Simulation summary

Crystal & Symmetry & System & Functional & Remark & Isotropic hyperfine coupling constant of ¹⁷⁷Hf [MHz] & ¹⁷⁷Hf anisotropic hyperfine parameter b (A∥ = a + 2b) [MHz] \\
\hline
monoclinic HfO2 & - & carbon-carbon pair (C_{O}–C_{O}), charge -1, spin 1/2, on the O site with 4 Hf at a mean 2.20 Å and the O site with 3 Hf at a mean 2.08 Å, about C1 symmetry, nucleus: Hf with 5 O at 2.03 to 2.21 Å and 2 C at 2.14 to 2.17 Å, 2.14 Å from the atom with the most spin & DD-PBE0 on HSE06 geometries & hardly checked against measurements for such a metal; the orbital term is left out, and may be large; the isotropic part lacks core polarization & -7.22 & 1.27 \\
HfZrO4 & Pc & vacancy-carbon pair (V_{O}–C_{O}), polar orthorhombic phase, Hf and Zr in alternate (001) planes, charge +3, spin 1/2, on the O site with 1 Hf and 2 Zr at a mean 2.11 Å and the O site with 2 Hf and 1 Zr at a mean 2.11 Å, about C1 symmetry, nucleus: Hf with 5 O at 2.05 to 2.11 Å and 1 C at 2.19 Å, 2.19 Å from the atom with the most spin & r2SCAN on HSE06 geometries & the isotropic part lacks core polarization & 116 & 14.0 \\
HfSiO4 & I41/amd & boron-for-silicon substitution, charge 0, spin 1/2, about Cs symmetry, nucleus: Hf with 8 O at 2.12 to 2.31 Å, 4.42 Å from the atom with the most spin & DD-PBE0 on HSE06 geometries & the isotropic part lacks core polarization & -1.91 & -0.06 \\